Crystal, Symmetry, System, Method, Remark, Substitution energy [eV]
Ca3Hf2TaN6, No. 12, "zirconium on the hafnium site (ZrHf), 1 of 6 replaced", PET-OMat-S (machine-learned potential), -, 0.26
HfSe3, No. 11, "silver on the selenium site (AgSe) (site 2 of 3), 1 of 24 replaced", hybrid DFT (HSE06), doubtful: it includes the strain energy of another functional's geometry, 0.66
GaAl2Te3, C2/m, "Cd substituting for Al (next to 1 Al and 3 Te), 1 in 12", r²SCAN+D3(BJ), -, 0.76
La2IrPt3Ga4, No. 21, "zinc on the gallium site (ZnGa) (site 2 of 3), 1 of 12 replaced", DFT (r2SCAN), -, 0.47
Rh7Ga, No. 225, "silicon on the gallium site (SiGa), 1 of 4 replaced", SOGGA11, -, -0.06
SrCu2O2, No. 141, "silver on the copper site (AgCu), 1 of 12 replaced", hybrid DFT (HSE06), -, 0.80
CaNi4Ga8, No. 12, "zinc on the nickel site (ZnNi), 1 of 8 replaced", MACE-MPA-0 (machine-learned potential), -, 1.10
β-BeO, -, "arsenic on the beryllium site (AsBe), 1 of 16 replaced", r²SCAN+D4, doubtful: it includes the strain energy of another functional's geometry, 9.50